Calculated properties

Calculations on orthorhombic B2 Hf1 Mo1 in Amm2, No. 38 with PET-OMAD-S (machine-learned potential) yield an atomic volume of 11.3 Å³ per atom.

With HSE06, we obtain for monoclinic Cd1 Hg1 Se3 Zn1 in Cc, No. 9 (-1% uniaxial strain along [010]) an atomic volume of 26.9 Å³ per atom.

With HSE06, we obtain for orthorhombic ordered In₀.₆Ga₀.₄As in Imm2, No. 44 an atomic volume of 26.2 Å³ per atom.

With PBEsol+SOC, we obtain for cubic Ag3 Pd1 in Pm-3m, No. 221 an atomic volume of 16.0 Å³ per atom.

Calculations on orthorhombic ordered Rb₀.₅Cs₀.₅NaSe₀.₅S₀.₅ in Imm2, No. 44 with HSE06 yield an atomic volume of 31.0 Å³ per atom.

Calculations on monoclinic Ba1 C3 Ca2 N6 in C2/m, No. 12 with PBEsol yield an atomic volume of 15.9 Å³ per atom.

With r2SCAN, we obtain for tetragonal Al1 Ga3 La1 in I4mm, No. 107 an atomic volume of 20.7 Å³ per atom.

With HSE06, we obtain for AlB2P3 in P3m1 an atomic volume of 14.3 Å³ per atom.

Calculations on cubic Al1 Au2 in Fm-3m, No. 225 with EAM (force field) yield an atomic volume of 18.7 Å³ per atom.

With AM05, we obtain for rhombohedral In2 N5 Sc2 Y1 in R-3m, No. 166 an atomic volume of 12.3 Å³ per atom.

Calculations on cubic ordered Ba₀.₇₅Sr₀.₂₅ in Fm-3m, No. 225 with r2SCAN yield an atomic volume of 62.7 Å³ per atom.

Calculations on InGa3PSb3 in Pmm2 with vdW-DF3-opt1 yield an atomic volume of 27.8 Å³ per atom.

With mBEEF, we obtain for tetragonal Au2 In1 Pt1 in P4/mmm, No. 123 an atomic volume of 17.0 Å³ per atom.

With r2SCAN, we obtain for GaAlNP in R3m (at 2 GPa) an atomic volume of 15.3 Å³ per atom.

Calculations on monoclinic ordered Sc₃Al₀.₅Ga₀.₅Si₂ in C2/m, No. 12 (+0.8% biaxial strain in the (001) plane) with vdW-DF2 yield an atomic volume of 19.9 Å³ per atom.

Calculations on tetragonal Ba1 H1 Li1 Se1 in P4/nmm, No. 129 with MACE-MPA-0 (machine-learned potential) yield an atomic volume of 23.8 Å³ per atom.